DFT results

crystal; symmetry; theory; result; expt.
orthorhombic O5Sc2W; Pnnm; r²SCAN; "calculated density 5.78 g/cm³; E_compound − E_competing phases 99 meV per atom; cohesive energy Ec 6.89 eV atom⁻¹"; -
PtGaAlO5; P63mc; r²SCAN; "calculated density 7.13 g/cm³; E_compound − E_competing phases 140 meV per atom; cohesive energy Ec 5.07 eV atom⁻¹"; -
cubic MgO4V3; Pm-3m; r2SCAN+U; "calculated density 5.03 g/cm³; E_compound − E_competing phases 23 meV per atom"; -
monoclinic Co3O5Zr; P21/m; r2SCAN+U; "calculated density 6.27 g/cm³; E_compound − E_competing phases 79 meV per atom"; -
LaB3O6; C2/c; r²SCAN; "calculated density 4.21 g/cm³; E_compound − E_competing phases 5 meV per atom; cohesive energy Ec 6.90 eV atom⁻¹"; density = 4.2 g/cm³ (single crystal, X-ray density, X-ray diffraction)
Nb5CuB3; P4/mbm; r²SCAN; "calculated density 7.97 g/cm³; E_compound − E_competing phases 46 meV per atom; cohesive energy Ec 6.62 eV atom⁻¹; density of states at the Fermi level 0.45 per eV per atom"; -
monoclinic AlCd4PTe4; P21; r2SCAN+rVV10; "calculated density 5.44 g/cm³; E_compound − E_competing phases 63 meV per atom; cohesive energy Ec 2.76 eV atom⁻¹"; -
monoclinic O14Sr6; C2/m; r²SCAN; "calculated density 3.93 g/cm³; E_compound − E_competing phases 97 meV per atom; cohesive energy Ec 4.32 eV atom⁻¹; density of states at the Fermi level 0.43 per eV per atom"; -